Simulation summary

| formula | space group | method | result | expt. |
|---|---|---|---|---|
| Li5Hg3 | R-3m, rhombohedral | r2SCAN+rVV10 | ρ 7.78 g/cm^3; decomposition energy ΔEd (compound minus competing phases) 0 meV/atom; cohesive energy 1.62 eV per atom; total DOS at the Fermi energy 0.29 per eV per atom | - |
| post-perovskite Al2O3 | - | r2SCAN+rVV10 | ρ 4.17 g/cm^3; decomposition energy ΔEd (compound minus competing phases) 287 meV/atom; cohesive energy 6.29 eV per atom | Al2O3 (phase not stated): density 3.98 g/cm³; Al2O3 (α, R-3c): cohesive energy 3052 kJ/mol (0 K, from formation enthalpies) |
| In2CrVO6 | R3, rhombohedral | r2SCAN+U | ρ 6.37 g/cm^3; decomposition energy ΔEd (compound minus competing phases) 44 meV/atom | - |
| ScIr2Si2 | I4/mmm | DFT (r2SCAN) | ρ 10.33 g/cm^3; total DOS at the Fermi energy 0.37 per eV per atom | - |
| YbCuAs | P63/mmc, hexagonal | DFT (r2SCAN) | ρ 9.06 g/cm^3; decomposition energy ΔEd (compound minus competing phases) -17 meV/atom; cohesive energy 3.89 eV per atom | - |
| Ce2N2Te | P-3m1, trigonal | DFT (r2SCAN) | ρ 7.10 g/cm^3; decomposition energy ΔEd (compound minus competing phases) 75 meV/atom; cohesive energy 5.68 eV per atom | - |
| La3P2I | P-3m1, trigonal | r2SCAN+rVV10 | ρ 5.59 g/cm^3; decomposition energy ΔEd (compound minus competing phases) 10 meV/atom; cohesive energy 5.27 eV per atom; total DOS at the Fermi energy 0.50 per eV per atom | - |
| Ti6BeTe2 | P-62m, hexagonal | DFT (r2SCAN) | ρ 5.90 g/cm^3; decomposition energy ΔEd (compound minus competing phases) -30 meV/atom; cohesive energy 4.51 eV per atom; total DOS at the Fermi energy 0.51 per eV per atom | - |
| TlCaF3 | Imma | r2SCAN+rVV10 | ρ 5.87 g/cm^3; decomposition energy ΔEd (compound minus competing phases) 42 meV/atom; cohesive energy 4.73 eV per atom | - |
| Hg(OH)F | P212121, orthorhombic | DFT (r2SCAN) | ρ 7.69 g/cm^3; decomposition energy ΔEd (compound minus competing phases) -25 meV/atom; cohesive energy 2.77 eV per atom | - |
| NiCrO4 | P2/c | r2SCAN+rVV10 | ρ 5.24 g/cm^3; decomposition energy ΔEd (compound minus competing phases) 130 meV/atom; cohesive energy 4.90 eV per atom | - |
| Li3GeS3 | R-3 | r2SCAN+rVV10 | ρ 2.48 g/cm^3; cohesive energy 3.69 eV per atom | - |
| Y3CdO | Pm-3m, cubic | DFT (PBEsol) | ρ 6.22 g/cm^3; total DOS at the Fermi energy 0.42 per eV per atom | - |
| LaNiIn4 | Cmcm, orthorhombic | DFT (r2SCAN) | ρ 7.91 g/cm^3; decomposition energy ΔEd (compound minus competing phases) -26 meV/atom; cohesive energy 3.52 eV per atom; total DOS at the Fermi energy 0.37 per eV per atom | - |
| Ba2Pd4Sb2S | P-3m1, trigonal | DFT (PBEsol) | ρ 7.61 g/cm^3; total DOS at the Fermi energy 0.39 per eV per atom | - |
| Ta6NbAl | Pmm2, orthorhombic | DFT (r2SCAN) | ρ 14.02 g/cm^3; decomposition energy ΔEd (compound minus competing phases) 22 meV/atom; cohesive energy 7.33 eV per atom; total DOS at the Fermi energy 0.73 per eV per atom | - |
| Tl2MgCl4 | I4/mmm, tetragonal | r2SCAN+rVV10 | ρ 5.03 g/cm^3; decomposition energy ΔEd (compound minus competing phases) 20 meV/atom; cohesive energy 3.33 eV per atom | - |
| BiTaO4 | C2/c | vdW-DF-cx | ρ 9.07 g/cm^3; decomposition energy ΔEd (compound minus competing phases) 16 meV/atom | BiTaO4 (phase not stated): density 9.149 g/cm³ (from XRD lattice parameters) |
| TlCrS2 | R-3m, rhombohedral | DFT (r2SCAN) | ρ 6.41 g/cm^3; decomposition energy ΔEd (compound minus competing phases) 17 meV/atom; cohesive energy 3.70 eV per atom | - |
| IrBiAs | P21/c, monoclinic | DFT (r2SCAN) | ρ 12.44 g/cm^3; decomposition energy ΔEd (compound minus competing phases) -25 meV/atom; cohesive energy 4.42 eV per atom | - |
| Ca3Sn4Te7 | R-3m, rhombohedral | r2SCAN+rVV10 | ρ 5.47 g/cm^3; cohesive energy 3.66 eV per atom | - |
| ZrIBr | P-6m2, hexagonal | r2SCAN+rVV10 | ρ 5.90 g/cm^3; cohesive energy 4.21 eV per atom | - |
| KNaZrTe3 | P21/m, monoclinic | r2SCAN+rVV10 | ρ 4.10 g/cm^3; cohesive energy 3.69 eV per atom | - |
| Cu2ZnSiSe4 | I-4, tetragonal | DFT (r2SCAN) | ρ 5.27 g/cm^3; decomposition energy ΔEd (compound minus competing phases) 0 meV/atom; cohesive energy 3.50 eV per atom | Cu2ZnSiSe4 (orthorhombic wurtz-stannite, Pmn21): density 5.22 g/cm³ (observed) |